First-principles data

trigonal Sn₄HfSe₁₀ [No. 164], +1% biaxial strain parallel to (0001), zero out-of-plane strain
functional: rev-vdW-DF2
hole effective mass (harmonic mean over directions): 0.570 mₑ
elastic strain energy: 1.966 meV/atom
average in-plane stress (tensile positive): 1.233 GPa

trigonal HfLiRbF₆ [No. 149]
functional: DFT-PBEsol
remark: doubtful
hole effective mass (harmonic mean over directions): 5.657 mₑ

monoclinic ZnMgLi₂Na₂Te₄ [No. 8], under uniaxial strain of +1.2% in the [010] direction
functional: DFT-PBEsol
hole effective mass (harmonic mean over directions): 0.506 mₑ
elastic strain energy: 0.490 meV/atom
σ (uniaxial, tension positive): 0.491 GPa

orthorhombic HfGa₂O₅ [No. 63]
functional: DFT-PBEsol
remark: doubtful
hole effective mass (harmonic mean over directions): 1.367 mₑ

tetragonal iron trigallide [No. 136], shear strain of +4.5% between the [100] and [001] directions
functional: DFT-PBEsol
hole effective mass (harmonic mean over directions): 1.232 mₑ
elastic strain energy: 8.847 meV/atom
shear stress: 4.033 GPa

tetragonal ScNa₂H₅ [No. 123]
functional: N12
hole effective mass (harmonic mean over directions): 0.866 mₑ

rhombohedral caesium lead fluoride
functional: DFT-PBEsol
hole effective mass (harmonic mean over directions): 0.545 mₑ

rhombohedral SnGe₆Se₃Te₄ [No. 160], (0001) in-plane biaxial strain of +0.75%
functional: r²SCAN+rVV10
hole effective mass (harmonic mean over directions): 1.360 mₑ
elastic strain energy: 0.831 meV/atom
average in-plane stress (tensile positive): 0.712 GPa

triclinic C₆H₆In₂F₂O₄ [No. 2]
functional: r²SCAN+D3(BJ)
remark: doubtful
hole effective mass (harmonic mean over directions): 3.428 mₑ

monoclinic Ag₃P₁₁ [No. 8], (001) in-plane biaxial strain of -4.5%
functional: mTASK
hole effective mass (harmonic mean over directions): 0.329 mₑ

rhombohedral Pb₂STe [No. 160], (0001) in-plane biaxial strain of -0.5%
functional: DFT-r2SCAN
hole effective mass (harmonic mean over directions): 0.157 mₑ
elastic strain energy: 0.366 meV/atom
average in-plane stress (tensile positive): -0.366 GPa

tetragonal MnCd₄Se₄Te [No. 82]
functional: r²SCAN+rVV10
hole effective mass (harmonic mean over directions): 0.219 mₑ
largest local magnetic moment (spin contribution): 4.432 μB